Computed values

1. rock-salt VN: PBE bulk elastic modulus 316 GPa; vs experiment: VN (B1, Fm-3m): bulk modulus 268 GPa (film on MgO substrate, may not reflect bulk value)
2. SiGe (R-3m): GFN1-xTB (tight binding) bulk elastic modulus 78 GPa
3. In₃Se₂S (Cm): SevenNet-0+D3(BJ) (machine-learned potential) bulk elastic modulus 35 GPa
4. lithium copper nitride (Li₂CuN) (P3m1): PET-MAD-S 1.6 (machine-learned potential) bulk elastic modulus 70 GPa
5. Sm-Y compound SmY (P6₃/mmc): MACE-MPA-0 (machine-learned potential) (remark: not the ground state) bulk elastic modulus 41 GPa
6. V4CN3 (Pm-3m): RPBE bulk elastic modulus 299 GPa
7. Al₃PAsSb (P3m1): PET-OMat-S (machine-learned potential) bulk elastic modulus 62 GPa
8. TiSiO₄ (P2): rigid-ion Morse (force field) bulk elastic modulus 18 GPa